DFT results

With PET-MAD-S 1.6+D3(BJ) (machine-learned potential), we obtain for PbBeMgGeAs$_{4}$ (C2) a G$_{H}$ of 30.69 GPa, a polycrystalline Young's modulus (Hill) of 78.49 GPa, a Poisson's ratio (Hill) of 0.279, a polycrystalline longitudinal sound velocity of 4.322 km/s, a polycrystalline transverse sound velocity of 2.394 km/s and a Debye temperature Θ$_{D}$ from the average sound velocity of 276.2 K.
Calculations on Ni4IrCu2 (C2/m) with PET-OMat-S (machine-learned potential) yield a G$_{H}$ of 84.29 GPa, a polycrystalline Young's modulus (Hill) of 220.8 GPa, a Poisson's ratio (Hill) of 0.310, a polycrystalline longitudinal sound velocity of 5.212 km/s, a polycrystalline transverse sound velocity of 2.735 km/s and a Debye temperature Θ$_{D}$ from the average sound velocity of 401.6 K.